DFT results

HSE gives PbFeIn2O6 (R3) a sizes of the largest moments within atomic spheres (Fe) of 4.00 μB and a sizes of the largest moments within atomic spheres (Pb) of 0.12 μB.

HSE gives the cesium bismuth copper fluoride CsBiCuF6 (P1, no. 1) a sizes of the largest moments within atomic spheres (Cu) of 0.81 μB.

HSE gives Rb2(O2)Br2 (P-3m1, no. 164) a sizes of the largest moments within atomic spheres (O) of 0.56 μB.

HSE predicts that the lithium silver lead fluoride LiAg2PbF8 (P1, no. 1) has a sizes of the largest moments within atomic spheres (Ag) of 0.57 μB and a sizes of the largest moments within atomic spheres (F) of 0.15 μB.